First-principles data

crystal	symmetry	system	functional	remark	E_vac − E_CBM [eV]
DyAgTe2 (dysprosium silver telluride)	P-421m, no. 113	(001) facet, 4.7 Å film	DFT-HSE06	doubtful	3.70
ScBi3S6 (scandium bismuth sulfide)	P21/m, no. 11	(010) facet, 7.7 Å film	optPBE-vdW	-	4.38